Computed values

With WC, we obtain for WFe in Cmmm (uniaxial strain ε = +2% along [001]) a density of states within about 0.4 eV of the Fermi energy of 0.791 states/eV per atom and a largest on-site spin moment of 1.927 μB.
Calculations on SnTe2 in Fd-3m with DFT (LDA) yield a density of states within about 0.4 eV of the Fermi energy of 0.695 states/eV per atom.